Simulation summary

compound; space group; functional; remark; formation energy referenced to the Fm-3m phases of YPo and YTe [meV per atom]
Y4Po3Te; Pm-3m; HSE06; doubtful: the cell and its end members may not have kept one structure; 7.658